Computed values

CsLaIn2I6 (R3) | PBEsol | energy of formation: -1.24 eV/atom
CrAlSe3 (Cmc2_1), neutral Cr self-interstitial (Cr_{i}), 30-atom supercell | mBEEF | net spin moment of the cell: 24 μB | largest spin moment on one atom: 3.994 μB
Mg2C3 (C2/m), (100) surface, film thickness 14.0 Å | r2SCAN+D3(BJ) | electron affinity: 3.00 eV
TaV3Te8 (P-6m2), As substituting for Te (site 4 of 4), 1 in 24 | rVV10 | density of states within about 0.4 eV of the Fermi level: 0.658 states/eV per atom | spin polarisation near the Fermi level: -8.10 % | largest spin moment on one atom: 1.042 μB